Computed values

Ag segregated at the Σ9 (114)[1-10] symmetric tilt grain boundary in fcc Rh, substituted for the most compressed Rh atom, one solute atom per 1.23 nm² of grain boundary by DFT-r2SCAN (remark: this method missed its lab check) -> energy of the segregated solute minus that of the solute on a substitutional site in bulk Rh 0.02 eV